WN [Pm-3m], V migration by the interstitial mechanism by optB86b-vdW on r2SCAN geometries → m_V, lowest-energy state 0 μB
C₂SiTi₃ [P6₃/mmc, #194], vanadium interstitial by PBEsol on r2SCAN geometries → local magnetic moment on V 0 μB